DFT results

| compound | space group | functional | remark | E_form [eV per atom] |
|---|---|---|---|---|
| Ca2O9SrTl4 | R32, no. 155 | MACE-MPA-0+D3(BJ) (machine-learned potential) | - | -1.67 |
| Br2Ca3ClP | P4/mmm, no. 123 | optB88-vdW | - | -2.23 |
| Au2InSn4 | R-3m | r2SCAN meta-GGA | - | -0.04 |
| AsGaNa | C2/m, no. 12 | TM | doubtful: it includes the strain energy of another functional's geometry | -0.38 |
| Ni2Si3TiZr2 | Cmc21, no. 36 | optPBE-vdW | doubtful: it includes the strain energy of another functional's geometry | -0.81 |
| Co5Ru | P-62m, no. 189 | MACE-MPA-0 (machine-learned potential) | - | 0.08 |
| HInO | P-1, no. 2 | rev-vdW-DF2 | - | -0.80 |
| CoNi4PtSi6 | Pmm2, no. 25 | r2SCAN meta-GGA | - | -0.42 |